Calculated properties

Ac12Mg8Ir5 (F-43m, cubic) by PBEsol -> net magnetic moment μ 0.00 μ_B/atom
PbS (C2/m, monoclinic) by r2SCAN+rVV10 -> net magnetic moment μ 0.00 μ_B/atom
Ti3Hg2C2 (R-3m, rhombohedral) by r2SCAN -> net magnetic moment μ 0.00 μ_B/atom
PbMg3Mo6O16 (R-3m, rhombohedral) by r2SCAN -> net magnetic moment μ 0.00 μ_B/atom
Bi11Te10Se4Cl6 (R-3m, rhombohedral) by r2SCAN+rVV10 -> net magnetic moment μ 0.00 μ_B/atom
NaSr2Ir6B6 (Fddd, orthorhombic) by r2SCAN -> net magnetic moment μ 0.00 μ_B/atom
YB (Cmcm, orthorhombic) by r2SCAN -> net magnetic moment μ 0.00 μ_B/atom
FeMoO4 (P-1) by r2SCAN+U+rVV10 -> net magnetic moment μ 0.00 μ_B/atom
MnP-type ZrTe (Pnma) by r2SCAN -> net magnetic moment μ 0.00 μ_B/atom
K3BiO3 (P2_13, cubic) by r2SCAN -> net magnetic moment μ 0.00 μ_B/atom
Li12InAl3Sb8 (P-4, tetragonal) by r2SCAN+rVV10 -> net magnetic moment μ 0.00 μ_B/atom
Hf3B2Te (P63/mmc) by r2SCAN -> net magnetic moment μ 0.00 μ_B/atom
Nb5Bi4 (I4/m, tetragonal) by r2SCAN -> net magnetic moment μ 0.00 μ_B/atom
Ti7Ta5Pd16 (P4/mmm, tetragonal) by r2SCAN -> net magnetic moment μ 0.00 μ_B/atom
Zr8AuAl2Pb4N4 (Pm, monoclinic) by PBEsol -> net magnetic moment μ 0.00 μ_B/atom
CsBa4O4 (I4/m, tetragonal) by r2SCAN -> net magnetic moment μ 0.00 μ_B/atom
W3O8(SO4) (P1) by HSE06+D3 -> net magnetic moment μ 0.00 μ_B/atom
Nb2SiP3 (P-4m2, tetragonal) by r2SCAN -> net magnetic moment μ 0.00 μ_B/atom
BaZn3Al2 (Pnma, orthorhombic) by r2SCAN -> net magnetic moment μ 0.00 μ_B/atom
SiC (Pnnm, orthorhombic) by HSEsol -> net magnetic moment μ 0.00 μ_B/atom
Sr6Mn2TiGe3O18 (Pmmm, orthorhombic) by r2SCAN -> net magnetic moment μ 0.00 μ_B/atom
Mg4HgAl2Se8 (P2, monoclinic) by r2SCAN -> net magnetic moment μ 0.00 μ_B/atom
BaZnGe (P-6m2) by r2SCAN -> net magnetic moment μ 0.00 μ_B/atom
alpha-CdSO4 (Pmn21) by r2SCAN+rVV10 -> net magnetic moment μ 0.00 μ_B/atom
MgCuSn2SiAs5 (P1, triclinic) by r2SCAN -> net magnetic moment μ 0.00 μ_B/atom
RbSrAuTe (P4/mmm, tetragonal) by r2SCAN+rVV10 -> net magnetic moment μ 0.00 μ_B/atom
Ag15GaBP15N32 (I-4, tetragonal) by r2SCANh -> net magnetic moment μ 0.00 μ_B/atom
SnVO4 (C2/c, monoclinic) by r2SCAN -> net magnetic moment μ 0.00 μ_B/atom
BaTa2O6 (P4/mmm, tetragonal) by r2SCAN -> net magnetic moment μ 0.00 μ_B/atom
LiRh3Au4In8 (Pm-3m, cubic) by r2SCAN -> net magnetic moment μ 0.00 μ_B/atom
Ta4V2Re4O29 (C2) by r2SCAN+rVV10 -> net magnetic moment μ 0.00 μ_B/atom
Zr3TiO (Pm-3m, cubic) by r2SCAN -> net magnetic moment μ 0.00 μ_B/atom